Calculated properties

Crystal & Space group & Case & Functional & Result \\
\hline
Rb$_{2}$Na$_{2}$Pb$_{4}$Sb$_{3}$As & Cm & - & DFT (PBEsol) & Voigt–Reuss–Hill shear modulus 10.75 GPa; VRH Young's modulus 27.61 GPa; highest phonon frequency at q = 0 for the cell used in the calculation 163.3 cm^-1; excess enthalpy over a mechanical mixture of P3m1 RbNaPb$_{2}$As$_{2}$ and P3m1 RbNaPb$_{2}$Sb$_{2}$ 3.016 meV atom⁻¹; isotropic Poisson ratio (VRH) 0.284; longitudinal sound speed in the polycrystalline material 2.449 km s⁻¹ \\
BaIn$_{3}$Bi$_{2}$ & C2/m & (1 1 0)-oriented surface, 10.6 Å thick layer & r2SCAN meta-GGA & mean nearest-neighbour distance 3.087 angstrom; separation of the film's two opposite outermost atomic planes 9.404 angstrom; minimum atomic pair distance r$_{min}$ 2.860 angstrom \\